DFT results

Crystal & Symmetry & Case & Functional & Result \\
\hline
Al$_{5}$Sr (10-11) & P6/mmm & - & r2SCAN+rVV10 & E$_{surf}$ 1.02 J m⁻² \\
Mo$_{2}$O$_{6}$Sc & P4$_{2}$/mnm & spin-paired calculation & DFT (r2SCAN) & ρ$_{calc}$ 5.45 g/cc; E$_{coh}$ 6.10 eV/atom; N(E$_{F}$) 0.286 per eV per atom \\
AlNiTa$_{4}$ (211) & P4/mcc & - & DFT (r2SCAN) & ΔE_F* (r2SCAN) -2.304 eV \\
AsCsNiO$_{4}$ & R-3 & - & r2SCAN+U & atomic volume 16.5 Å3/atom \\